## (11-20)-oriented AlB2 surface (space group P6/mmm, #191), 6.0-Å-thick slab
vdW-DF3-opt2 results
density of states within about 0.2 eV of the Fermi level: 0.243 states/eV per atom

## (11-20)-oriented NaGeBiTe3 surface (space group P3m1, #156), 10.8-Å-thick slab
GGA-PBEsol results
electron affinity: 3.92 eV